Simulation summary

r2SCAN+rVV10 run on Pca2_1 ZrO2 (101) slab in vacuum (10 cation layers), polar axis [001], no adsorbates, faces labeled by the initial (as-cut) polarization direction (remark: not checked against measurements; the film left that phase as it relaxed, and what it became depends on the search) finished: mean bond length of O bound to 2 cations (at the polarization's positive face) = 2.01 Å, mean Bader charge of O bound to 2 cations (at the polarization's positive face) = -1.26 e, mean bond length of O bound to 3 cations (at the polarization's positive face) = 2.12 Å, mean Bader charge of O bound to 3 cations (at the polarization's positive face) = -1.32 e